crystal & system & method & remark & isotropic ²⁷Al HFCC [MHz] & ²⁷Al dipolar hyperfine coupling b (A$_{∥}$ = a$_{iso}$ + 2b) [MHz] \\
\hline
wurtzite aluminum nitride & C-Hf pair (C$_{N}$–Hf$_{Al}$), charge +1, spin 1/2, about C3v symmetry, nucleus: Al with 4 N at 1.88 to 1.95 Å, 7.05 Å from the atom with the most spin & DD-PBE0 on HSE06 geometries & the isotropic part lacks core polarization & 0.39 & 0.30 \\
α-aluminum oxide & La-La pair (La$_{Al}$–La$_{Al}$), charge -1, spin 1/2, about C1 symmetry, nucleus: Al with 6 O at 1.80 to 2.06 Å, 3.39 Å from the atom with the most spin & HSE06 & the isotropic part lacks core polarization & 35.8 & 1.26 \\